Calculated properties

monoclinic Cu2ZnGeS3Te (Cm, no. 8), +1.5% shear strain between [001] and [010] by HISS+SOC => computed smallest direct gap 1.734 eV, energy relative to the unstrained cell 0.570 meV/atom, shear stress 0.591 GPa
sinoite (disilicon dinitride oxide), -4.5% biaxial strain in the (010) plane by B3PW91 => computed smallest direct gap 7.764 eV